Computed values

gas-phase ligand exchange Rh(C2H4)2(acac) + GeH4 → RhH(C2H4)2 + GeH3OC(CH3)(CHC(CH3)(O)), acac: acetylacetonate by ωB97X-D3(BJ) => transition-state entropy at 298 K and 1 bar (relative to the separated reactants, singlet path, step 1 of 2) -147.9 J/(mol K), zero-point contribution to the transition-state enthalpy (relative to the separated reactants, singlet path, step 1 of 2) 5.9 kJ/mol
the gas-phase ligand exchange Ir(acac)(CO)2 + TiCl4 → IrCl(CO)2 + Ti(acac)Cl3, acac: acetylacetonate by ωB97X-D3(BJ) => transition-state entropy at 298 K and 1 bar (relative to the separated reactants, singlet path, step 2 of 2) -190.6 J/(mol K), zero-point contribution to the transition-state enthalpy (relative to the separated reactants, singlet path, step 2 of 2) 1.4 kJ/mol
the gas-phase protolysis HfI4 + (CH3)2NNH2 → Hf(CH3N(CH3)NH)I3 + HI by ωB97X-D3(BJ) => transition-state entropy at 298 K and 1 bar (relative to the separated reactants, singlet path, step 1 of 2) -181.3 J/(mol K), zero-point contribution to the transition-state enthalpy (relative to the separated reactants, singlet path, step 1 of 2) 2.4 kJ/mol
the gas-phase ligand exchange RhF6 + In(CH3)3 → Rh(CH3)F5 + In(CH3)2F by ωB97X-D3(BJ) => transition-state entropy at 298 K and 1 bar (relative to the separated reactants, quartet path, step 2 of 2) -138.6 J/(mol K), zero-point contribution to the transition-state enthalpy (relative to the separated reactants, quartet path, step 2 of 2) -11.4 kJ/mol
gas-phase reaction RuCp2 + Si(NH2)(OSiH3)3 → Ru(NH2)Cp + Si(OSiH3)3(cyclo[CHCHCHCHCH]), second reactant: a molecular model of an amino group on oxide; surface modeled: silicon oxynitride by ωB97X-D3(BJ) (remark: another of the model's groups binds in the highest saddle, which may lie too low) => transition-state entropy at 298 K and 1 bar (relative to the separated reactants, singlet path, step 2 of 2) -243.3 J/(mol K), zero-point contribution to the transition-state enthalpy (relative to the separated reactants, singlet path, step 2 of 2) 10.3 kJ/mol
gas-phase protolysis SiH(N(CH3)2)3 + HI → SiHI(N(CH3)2)2 + HN(CH3)2 by ωB97X-D3(BJ) => transition-state entropy at 298 K and 1 bar (relative to the separated reactants, singlet path, step 2 of 2) -166.8 J/(mol K), zero-point contribution to the transition-state enthalpy (relative to the separated reactants, singlet path, step 2 of 2) 26.6 kJ/mol
gas-phase silylation Ir(Me-amd)(CO)2 + Si2H6 → Ir(SiH3)(CO)2 + SiH3N(C(CH3)(NCH3))(CH3), Me-amd: N,N'-dimethylacetamidinate by ωB97X-D3(BJ) => transition-state entropy at 298 K and 1 bar (relative to the separated reactants, singlet path, step 2 of 2) -188.4 J/(mol K), zero-point contribution to the transition-state enthalpy (relative to the separated reactants, singlet path, step 2 of 2) 7.2 kJ/mol
vapor-phase conversion of Nb(CH₃O)₅ to Nb(N(CH₃)₂)(CH₃O)₄ by ligand exchange with SiH₃N(CH₃)₂ (byproduct SiH₃OCH₃) by ωB97X-D3(BJ) => transition-state entropy at 298 K and 1 bar (relative to the separated reactants, singlet path, step 2 of 2) -211.0 J/(mol K), zero-point contribution to the transition-state enthalpy (relative to the separated reactants, singlet path, step 2 of 2) 7.1 kJ/mol
gas-phase reaction Rh(CH₂CHCH₂)(CO)₂ + PH₃ → Rh(PH₂)(CO)₂ + CH₃CHCH₂ by ωB97X-D3(BJ) => transition-state entropy at 298 K and 1 bar (relative to the separated reactants, singlet path, step 2 of 2) -149.8 J/(mol K), zero-point contribution to the transition-state enthalpy (relative to the separated reactants, singlet path, step 2 of 2) 3.3 kJ/mol